Simulation summary

## Ga$_3$AgPt$_4$La$_2$ (P$\bar{4}$m2)
DFT-PBEsol results
calculated bandgap: 0.00 eV